Computed values

compound	case	theory	remark	result
gas-phase reaction Al(C2H5)2Cp → Al(C2H5)2 + Cp	-	RPBE//PBE0-D3(BJ)	not checked against measurements	reaction enthalpy at 298 K 267.1 kJ/mol
amorphous SiO2 with 4.1 OH per nm²	C atom (in a molecule with no bond to the surface; bonded to H and 2 C; one of 2 alike) of intact adsorbed pyrrole, coverage 0.69 per nm²	r2SCAN ΔSCF on r2SCAN+rVV10 geometries	its lab check passed, but had no case like this; one small patch, and a learned potential made the glass; the surface is metastable, as it has a lower form	C 1s binding energy (referenced to the vacuum level of the adsorbate-free surface, calibrated to one measured line) 290.03 eV
gas-phase reaction CH3NHCN → CH2NCN + H2	-	CCSD(T)//PBE0-D3(BJ)	not checked against measurements	reaction enthalpy at 298 K 119.4 kJ/mol
AlMe2Cl adsorbed on amorphous Ta2O5 with 4.7 OH per nm²	coverage 0.79 per nm², intact	r2SCAN+rVV10	one small patch, and a learned potential made the glass; the surface is metastable, as it has a lower form	total Bader charge summed over the adsorbate atoms, net of nuclear charge 0.09 e; adsorption-induced vacuum level shift 0.57 eV
0°-aligned MoS2 bilayer undergoing interlayer slip from AbA-BcB to AbA-CaC stacking	under a vertical pressure of 2 GPa, sites lettered from the bottom, anions in capitals	optB86b-vdW	the same calculation in r2SCAN+rVV10 missed its lab check; sensitive to the choice of valence shells	shear DW width (FK model) 2.96 nm
a-InGaZnO4 (low density, 5.53 g/cc)	Zn atom (bonded to 3 O at 1.79 to 1.93 Å), defect-free, quenched sample 3	LAK on r2SCAN geometries	such values missed their lab check; a learned potential made the glass	⁶⁷Zn quadrupole coupling constant (C_Q) 52.2 MHz
process e⁻ + Cr(PF3)3 → Cr(PF3)2⁻ + PF3 (DEA, gas phase)	-	r2SCAN-D4//ωB97X-D3(BJ)	not checked against measurements; a ground state's spin is unsure	0 K thermochemical threshold energy -0.32 eV
amorphous InGaO_x (In/Ga = 1/2)	Ga atom (bonded to 4 O at 1.83 to 1.88 Å), defect-free, quenched sample 2	r2SCAN with semicore states	such values missed their lab check; a learned potential made the glass	gallium-71 quadrupolar coupling C_Q 14.0 MHz
gaseous Rh(NH2)	name: amidorhodium	B2GP-PLYP-D3(BJ)//ωB97X-D3(BJ)	not checked against measurements	vertical ionization energy 7.48 eV; AIE 7.50 eV; vertical electron affinity 0.57 eV; AEA 0.69 eV
β-Si3N4(0001) surface with 6.0 NH2 and 6.0 NH groups per nm²	C atom (in C3H9HfO3; bonded to 3 H and O; one of 3 alike) of the adsorbed product of the step N-H* + Hf(OMe)4 → N-Hf(OMe)3* + MeOH, coverage 0.67 per nm²	r2SCAN on r2SCAN+rVV10 geometries	the product may have lower forms	Bader charge on C in the ground state 0.59 e; final-state Bader charge of C, including the core-hole charge -0.52 e; adsorbate's uptake of Bader electrons in response to core ionisation (overstates the charge transfer) 0.17; max–min spread in initial-state C 1s chemical shifts among like atoms 0.12 eV
[Ni(C3H4N2)(H2O)5]²⁺(aq)	octahedral, triplet, ligand bound by 1 ring N, protonated at ring N; ligand, in any protonation state: imidazole	ωB97M-V/SMD//B3LYP-D4 with no outer waters	-	ligand ring N–Ni Wiberg bond order 0.25; lowest Ni–OH2 Wiberg bond index 0.15; greatest Ni–Ow Wiberg index among the water ligands 0.16
two-atom system of uncharged O and Si in free space	lowest electronic state found, classical scattering by the repulsive part of the potential, by centre-of-mass energy	scalar-relativistic ωB97M-V	not checked against measurements	σm at 100 eV 2.03 Å²; σm at 300 eV 1.06 Å²; σm at 1000 eV 0.443 Å²; σm at 3000 eV 0.174 Å²
reaction Ru(acac)(CO)* → Ru(acac)* + CO* on Ru(10-11)	acac: acetylacetonate	harmonic transition-state theory on RPBE//rev-vdW-DF2	close to its periodic image, so may depend on the cell's size	log10 of the reverse rate coefficient in s⁻¹ per surface site at 300 °C, for unit coverages of the reacting species 8.7
M-phase (P21/c) ZrO2 (010) film with 6 layers of metal ions and vacuum on both sides	with 2 × (O replaced by 2 F) on each face per 27 Å² cell	r2SCAN+rVV10	not checked against measurements	average bond length of surface F bonded to 1 cation 1.89 Å; ⟨q_Bader⟩ for surface F coordinated by 1 cation -0.66 e; mean surface M–(μ_2-F) bond distance 2.11 Å; average Bader charge of surface F_2c -0.74 e; mean surface M–(μ_3-O) bond distance 2.10 Å; average Bader charge of surface O_3c -1.31 e
bond scission in Ta(NH3)Cl5* to give TaCl5* and NH3* on the N-terminated ε-TaN(10-11) slab	-	r2SCAN+rVV10//rev-vdW-DF2	this method puts whole depositions too far uphill	reaction energy with each species adsorbed separately -0.96 eV
a free-standing (011) film of 8 cation layers cut from polar orthorhombic (Pca21) Hf0.5Zr0.5O2	polar axis c, Hf and Zr in alternate planes, at +1.5% biaxial strain, with 1 × (OH⁻ added on the positive face and H⁺ added on the negative face) per 39 Å² cell	r2SCAN+rVV10	not checked against measurements	cation sublattice layer spacing L7–L8 (L1 at the positive face of the polarization P) 1.565 Å